DFT results

Within r2SCAN molecular dynamics, the recoil ejection of Cl from the surface of initially clean Cu(100) with 7.9 Cl atoms added per nm² (3.582 eV Cl recoil perpendicular to and away from the surface, outermost site, 4 Cl–Cu surface bonds, cell area 1.01 nm², 0 K, one run) is found to have a magnetization integrated over the atomic spheres of the Cl at 13.54 fs of 0.00 μ_B, a magnetization integrated over the atomic spheres of the Cl at 25.32 fs of 0.00 μ_B, a magnetization integrated over the atomic spheres of the Cl at 42.02 fs of 0.00 μ_B, a magnetization integrated over the atomic spheres of the Cl at 62.39 fs of 0.00 μ_B, a magnetization integrated over the atomic spheres of the Cl at 82.54 fs of 0.00 μ_B and a magnetization integrated over the atomic spheres of the Cl at 109.22 fs of 0.00 μ_B.